First-principles data

Boron atoms inserted at random interstitial positions in iridium (Ir) (#225) (5.8 per 100 lattice sites) was studied in r²SCAN on PBEsol geometries, where its rough share of the projected density of states at the Fermi level (on Ir) equals 100 % and its rough share of the projected density of states at the Fermi level (on B) equals 0.0 %.